First-principles data

formula & theory & remark & result \\
\hline
beryllium oxide (0001)A on a ditellurium pentoxide (001) substrate & r2SCAN+rVV10 & - & work of separation W$_{sep}$ 1.71 J m-2; minimum atom–atom distance between film and substrate 1.55 Å; interface dipole potential step ΔV -0.240 eV \\
ZnPdF$_{6}$(0001)/Ba$_{3}$As$_{2}$O$_{8}$(0001) interface & r2SCAN+rVV10 with HSE06 band edges & - & valence band offset of ZnPdF$_{6}$ with respect to Ba$_{3}$As$_{2}$O$_{8}$ -1.47 eV; conduction band offset of ZnPdF$_{6}$ with respect to Ba$_{3}$As$_{2}$O$_{8}$ -3.84 eV \\
Fm-3m Ag(100) on P-6m2 InSe(0001) & r2SCAN+rVV10 with HSE06 band edges & this method failed a lab check: a barrier's change between two metals on one substrate & n-SBH -0.246 eV; p-SBH 1.35 eV \\
copper(111) coating on Sr-terminated orthorhombic perovskite-type strontium hafnate (010) & r2SCAN+rVV10 & - & interface distance d$_{int}$ 2.55 Å \\
P6/mmm NbB2(10-11) on Pm-3m Ni3Si(110) & r2SCAN+rVV10 & - & work of separation W$_{sep}$ 4.32 J m-2; minimum atom–atom distance between film and substrate 1.96 Å; contact potential difference Φ(NbB$_{2}$) − Φ(Ni$_{3}$Si) -0.0596 eV \\
I41/amd Sn(110) on P-3m1 PtTe2(0001) & r2SCAN+rVV10 & - & work of separation W$_{sep}$ 0.576 J m-2; minimum atom–atom distance between film and substrate 3.06 Å; contact potential difference Φ(Sn) − Φ(PtTe$_{2}$) 0.0283 eV \\
beryllium selenide (110)/thulium oxide (110) interface & r2SCAN+rVV10 with HSE06 band edges & 4f levels left out & valence band offset of BeSe with respect to Tm$_{2}$O$_{3}$ 2.58 eV; conduction band offset of BeSe with respect to Tm$_{2}$O$_{3}$ 0.271 eV \\
titanium nitride (100) on a Ba$_{4}$Ta$_{2}$O$_{9}$(0001) substrate & r2SCAN+rVV10 & - & minimum atom–atom distance between film and substrate 2.83 Å; interface dipole potential step ΔV 0.453 eV \\